First-principles data

compound; symmetry; method; result
MnCu3; I4/mmm; r2SCAN; "second-order elastic constant C11 178 GPa; second-order elastic constant C12 129 GPa; second-order elastic constant C13 117 GPa; second-order elastic constant C33 178 GPa; second-order elastic constant C44 92.2 GPa; second-order elastic constant C66 92.6 GPa"
monoclinic C₆H₁₂CaMnO₁₂; C2/c, No. 15; r²SCAN+U+rVV10; "second-order elastic constant C44 17.6 GPa; second-order elastic constant C55 9.4 GPa; second-order elastic constant C66 12.3 GPa; second-order elastic constant C15 -3.2 GPa; second-order elastic constant C25 5.0 GPa; second-order elastic constant C35 -0.9 GPa"